Calculated properties

| Compound | Symmetry | Case | Functional | Remark | Result | measured |
|---|---|---|---|---|---|---|
| LaWC | #129 | - | GGA-PBE | - | density 9.11 g/cm³; E_compound − E_competing phases 345 meV atom⁻¹; E_coh 6.64 eV per atom; Fermi-level density of states 0.69 per eV per atom | - |
| Pb3Bi2Te6 | R-3m | - | r2SCAN+rVV10 | - | exfoliation energy per unit area 18.5 meV/Å²; IP of the freestanding monolayer 5.38 eV; net sheet magnetisation of a free-standing layer 0 μB per nm²; calculated difference between the minimum direct gap and the fundamental band gap of the freestanding monolayer 0.00 eV; calculated band gap shift of the free-standing single layer relative to the bulk 0.22 eV | - |
| Rb3SbSe2F4 | C2 | - | r2SCAN+rVV10 | - | average volume per atom 24.1 Å³ per atom | - |
| BiCl3 | #62 | - | r2SCAN+rVV10 | - | density 5.04 g/cm³; E_coh 2.84 eV per atom | BiCl3 (Pna21): density 4.75 g/cm³ (given as specific gravity), cohesive energy 951.2 kJ/mol (298 K, standard enthalpy of atomisation) |
| RuP4 | #2 | - | r2SCAN+rVV10 | - | average volume per atom 15.6 Å³ per atom | - |
| K2GeF6 | Fm-3m | - | PBE0 | - | net magnetic moment μ 0.00 Bohr magnetons per atom | - |
| ZrFe4Si2 | #65 | - | r²SCAN | - | enthalpy of formation -0.34 eV per atom | - |
| LiPt2Ga4 | #123 | - | r²SCAN | - | bulk modulus B_0 119 GPa | - |
| CuZn3 | R-3m | - | r²SCAN | - | density 8.11 g/cm³; E_compound − E_competing phases 75 meV atom⁻¹; E_coh 2.09 eV per atom; Fermi-level density of states 0.24 per eV per atom | - |
| Ti3SeBr7 | #156 | - | r2SCAN+rVV10 | - | net magnetic moment μ 0.27 Bohr magnetons per atom | - |
| Na2CoH5 | #107 | - | r²SCAN | - | enthalpy of formation -0.11 eV per atom | - |
| CeNiB4 | #65 | - | r²SCAN | the magnetic order is undecided | net magnetic moment μ 0.10 Bohr magnetons per atom | - |
| YPO4·H2O | #145 | - | r2SCAN+rVV10 | - | net magnetic moment μ 0.00 Bohr magnetons per atom | - |
| Rb2ScBr3Cl2 | #42 | - | GGA-PBE | - | average volume per atom 41.2 Å³ per atom | - |
| YbSb2O4Br | #123 | - | r²SCAN | - | enthalpy of formation -2.01 eV per atom | - |
| RbRuIF5 | P21/m | - | r2SCAN+rVV10 | - | calculated smallest direct gap 0.73 eV | - |
| TaOsB | #189 | - | GGA-PBE | - | G 148 GPa; E 384 GPa | - |
| K2LiCrI6 | #164 | - | r2SCAN+rVV10 | - | enthalpy of formation -1.16 eV per atom | - |
| Cs2AuSn | #121 | NM calculation | r²SCAN | - | average volume per atom 52.2 Å³ per atom | - |
| PbSnSe2 | #31 | - | r2SCAN+rVV10 | - | net magnetic moment μ 0.00 Bohr magnetons per atom | - |
| LiMn2N2 | P63/mmc | - | r²SCAN | - | net magnetic moment μ 0.00 Bohr magnetons per atom | - |
| CaAg3Ga2 | #74 | - | r²SCAN | - | average volume per atom 19.8 Å³ per atom | - |
| Li3Ag2F10 | #35 | - | r²SCAN | - | average volume per atom 13.2 Å³ per atom | - |
| CaPtF6 | R-3m | - | HSE | - | calculated smallest direct gap 4.95 eV; density 5.70 g/cm³ | CaPtF6 (LiSbF6 type, R-3): density 4.86 g/cm³ (powder) |